Simulation summary

Q: What does r2SCAN+U give for CrF3 (R-3c) (at a temperature of 300 K)?
A: The frequency at 50% cumulative lattice thermal conductivity for 100 nm grains is 116 cm⁻¹ and the frequency at 90% cumulative lattice thermal conductivity for 100 nm grains is 357 cm⁻¹.

Q: What does r²SCAN give for BaGa2SiS6 (P1) (remark: signs depend on the cell's orientation)?
A: The r23 is -0.54 pm/V, the r41 is 0.54 pm/V, the r63 is 0.52 pm/V, the r52 is 0.49 pm/V, the r42 is -0.40 pm/V and the r53 is 0.36 pm/V.